Calculated properties

4H-SiC (P6_3mc), Pt_Si, on the hexagonal site of Si, net spin 2 μB at charge 0 and 3 μB at charge -1 | HSE06 hybrid DFT (remark: the spin is unsure; such energies were too low in their lab check) | vertical emission energy if radiative (electron capture at charge 0): 1.13 eV | vertical photoionization energy (electron release from charge -1): 1.73 eV | vertical emission energy if radiative (hole capture at charge -1): 1.41 eV | vertical photoionization energy (hole release from charge 0): 2.01 eV
diamond cubic Si, H_i, net spin 0 μB at charge +1 and 1 μB at charge 0 | HSE06 hybrid DFT (remark: one charge is never the lowest (negative U); such energies were too low in their lab check) | vertical emission energy if radiative (electron capture at charge +1): 0.15 eV | vertical photoionization energy (electron release from charge 0): 0.24 eV | vertical emission energy if radiative (hole capture at charge 0): 0.90 eV | vertical photoionization energy (hole release from charge +1): 0.99 eV
baddeleyite (ZrO2), Va_Zr, net spin 1 μB at charge -3 and 0 μB at charge -4 | DD-r²SCAN (remark: one charge is never the lowest (negative U); such values missed their lab check) | vertical emission energy if radiative (electron capture at charge -3): 2.10 eV | vertical photoionization energy (electron release from charge -4): 5.23 eV
wurtzite AlN, Cd_Al, net spin 2 μB at charge +1 and 1 μB at charge 0 | HSE06 hybrid DFT (remark: such energies were too low in their lab check) | vertical emission energy if radiative (electron capture at charge +1): 4.72 eV | vertical photoionization energy (hole release from charge +1): 0.88 eV
β-Si3N4 (P63/m), interstitial Fe, net spin 4 μB at charge +2 and 3 μB at charge +1 | r2SCAN meta-GGA (remark: such energies were too low in their lab check) | vertical emission energy if radiative (electron capture at charge +2): 3.78 eV | vertical photoionization energy (electron release from charge +1): 4.90 eV | vertical emission energy if radiative (hole capture at charge +1): 0.09 eV | vertical photoionization energy (hole release from charge +2): 1.20 eV
m-HfO2, Ir_i, net spin 1 μB at charge 0 and 0 μB at charge -1, in a metastable form at charge -1 | DD-r²SCAN (remark: one charge is never the lowest (negative U); the host also self-traps holes; such values missed their lab check) | vertical emission energy if radiative (hole capture at charge -1): 3.16 eV | vertical photoionization energy (hole release from charge 0): 5.96 eV
diamond-cubic Ge, Co_Ge, net spin 1 μB at charge 0 and 2 μB at charge -1 | HSE06 hybrid DFT (remark: may be a broken-symmetry spin state; depends on the cell's size; such energies were too low in their lab check) | vertical emission energy if radiative (electron capture at charge 0): 0.61 eV | vertical photoionization energy (electron release from charge -1): 0.67 eV | vertical emission energy if radiative (hole capture at charge -1): 0.12 eV | vertical photoionization energy (hole release from charge 0): 0.18 eV
alpha-quartz SiO2 (P3_221), Al_Si, net spin 2 μB at charge +1 and 1 μB at charge 0 | HSE06 hybrid DFT (remark: such energies were too low in their lab check) | vertical emission energy if radiative (electron capture at charge +1): 6.53 eV | vertical photoionization energy (hole release from charge +1): 1.29 eV
zinc blende Si0.5Ge0.5, nearest-neighbor H_i–Sb_Si pair, an ordered alloy, net spin 0 μB at charge +2 and 1 μB at charge +1, in a metastable form at charge +1 | HSE06 hybrid DFT (remark: one charge is never the lowest (negative U); the pair isn't bound at some charges; such energies were too low in their lab check) | vertical emission energy if radiative (electron capture at charge +2): 0.46 eV | vertical photoionization energy (electron release from charge +1): 0.60 eV | vertical emission energy if radiative (hole capture at charge +1): 0.49 eV | vertical photoionization energy (hole release from charge +2): 0.63 eV
monoclinic indium gallium zinc oxide (InGaZnO4) (P2/m), Au_Ga, with its cations ordered, net spin 1 μB at charge +1 and 0 μB at charge 0 | HISS (remark: such values missed their lab check) | vertical emission energy if radiative (electron capture at charge +1): 1.93 eV | vertical photoionization energy (electron release from charge 0): 3.92 eV | vertical emission energy if radiative (hole capture at charge 0): 0.13 eV | vertical photoionization energy (hole release from charge +1): 2.12 eV
wurtzite GaN (P63mc), Nb on Ga's site, net spin 1 μB at charge +1 and 2 μB at charge 0 | HISS (remark: such values missed their lab check) | vertical emission energy if radiative (electron capture at charge +1): 0.08 eV | vertical photoionization energy (electron release from charge 0): 1.48 eV | vertical emission energy if radiative (hole capture at charge 0): 2.58 eV | vertical photoionization energy (hole release from charge +1): 3.98 eV
hexagonal La2O3, Va_O, on the O site with 6 La neighbours at a mean 2.73 Å, net spin 1 μB at charge +1 and 0 μB at charge 0 | DD-r²SCAN (remark: such values missed their lab check) | vertical emission energy if radiative (electron capture at charge +1): 0.72 eV | vertical photoionization energy (electron release from charge 0): 2.04 eV